{"formula": "wurtzite gallium nitride", "sg": "P63mc", "case": "substitutional Sn impurity at the Ga site complexed with a substitutional S impurity at the N site (Sn_Ga–S_N), M_tot = 0 μ_B at q = +2, M_tot = 1 μ_B at q = +1, metastable state at q = +2", "xc": "r²SCAN", "remark": "the pair isn't bound at some charges; this method missed its lab check", "transition level above valence band (+2/+1) [eV]": 2.34, "transition level below conduction band (+2/+1) [eV]": 0.03}
{"formula": "interstitial H in amorphous In-Sn oxide (In:Sn = 5:1)", "case": "155-atom sample no. 3, Fermi level at the conduction band minimum, against ½H2", "xc": "HSE", "remark": "a learned potential made the glass; the activation energy is too high, to judge by measurements on In-Ga-Zn oxides", "lowest formation energy plus long-range migration barrier (charge +1) [eV]": -0.32}